Calculated properties

Crystal & Space group & Method & Computed band gap [eV] \\
\hline
trigonal intermetallic Ni2CuAl3 & #164 & GGA-PBEsol & 0.00 \\